DFT results

compound & symmetry & functional & remark & log moment slope with log volume & hydrostatic bulk modulus [GPa] & experiment \\
\hline
Ti$_{6}$CoBi$_{2}$ & P-62m & DFT-r2SCAN & - & 4.27 & 105 & - \\
CrTa$_{2}$SeS$_{5}$ & Cm & r2SCAN+rVV10 & - & 0.58 & 34.5 & - \\
Sc2Co2Sn2C & C2/m & DFT-r2SCAN & - & 4.98 & 96.9 & - \\
La$_{2}$MnRhO$_{6}$ & C2/m & r2SCAN+U & - & 0.49 & 168 & - \\
Mn$_{2}$Co$_{4}$AlGe & R-3m & DFT-r2SCAN & - & 0.47 & 203 & - \\
TiNbIn$_{2}$ & P4/mmm & DFT-r2SCAN & - & 12.1 & 110 & - \\
Y$_{5}$Al$_{2}$ & Ibam & DFT-r2SCAN & - & 2.94 & 48.3 & - \\
Ag$_{2}$MnSb$_{2}$S$_{6}$ & C2/m & DFT-r2SCAN & - & 0.23 & 55.9 & - \\
NaFeGe$_{2}$O$_{6}$ & C2/c & r2SCAN+U & - & 0.04 & 85.3 & - \\
Nd2Co2Al & Immm & DFT-r2SCAN & 4f moments left out & 1.54 & 71.7 & - \\
La$_{3}$Co$_{4}$Al$_{4}$ & I-43m & DFT-r2SCAN & - & 4.84 & 65.1 & - \\
La$_{2}$MgZn$_{2}$ & Cmmm & DFT-r2SCAN & - & 5.60 & 35.5 & - \\
V$_{6}$Ge$_{2}$P & P-62m & DFT-r2SCAN & - & 6.60 & 121 & - \\
Ti$_{5}$Ta$_{2}$Al$_{2}$ & C2/m & DFT-r2SCAN & - & 3.88 & 129 & - \\
Sc$_{4}$In$_{3}$Al & P4/mmm & DFT-r2SCAN & - & 0.76 & 74.2 & - \\
rhombohedral Sm & - & DFT-r2SCAN & 4f moments left out & 2.23 & 33.4 & bulk modulus = 37.8 GPa (rhombohedral, 300 K) \\
Y$_{2}$ScSn$_{2}$ & P4/mbm & DFT-r2SCAN & - & 2.71 & 70.9 & - \\
V$_{4}$ZnC$_{2}$Sb & P-6m2 & DFT-r2SCAN & - & 4.76 & 152 & - \\
rhombohedral Y$_{2}$Ni$_{7}$ & - & DFT-r2SCAN & - & 2.22 & 150 & - \\
Y$_{3}$Zn$_{3}$Al$_{2}$ & Cmcm & DFT-r2SCAN & - & 1.38 & 73.2 & - \\
MnPd$_{3}$Pt$_{2}$ & Cmmm & DFT-r2SCAN & - & 0.29 & 196 & - \\
Zr$_{4}$Mn$_{4}$Si$_{7}$ & I4/mmm & DFT-r2SCAN & - & 2.38 & 145 & - \\
Fe$_{2}$Pd$_{4}$Pt$_{3}$ & C2/m & DFT-r2SCAN & - & 0.20 & 208 & - \\
Dy$_{2}$CoGe$_{2}$ & C2/m & DFT-r2SCAN & 4f moments left out & 1.48 & 96.5 & - \\